Compound	System	Theory	Remark	(-2/0) level's depth below the conduction band minimum [eV]	(-2/0) level relative to the valence band maximum [eV]
interstitial O in amorphous InGaZnO4	at a site where it rests at charge 0 as a peroxide ion, with O bonded to Ga at 2.04 Å, Zn at 2.16 Å, In at 2.27 Å, and O bonded to Ga at 2.06 Å, Ga at 2.15 Å, In at 2.42 Å	HISS	a learned potential made the glass; not checked against measurements, and a related check on crystals missed; one site in one model	1.31	2.18